Calculations on CuPtTa(210) (space group No. 62) with r²SCAN yield a work function of 4.57 eV.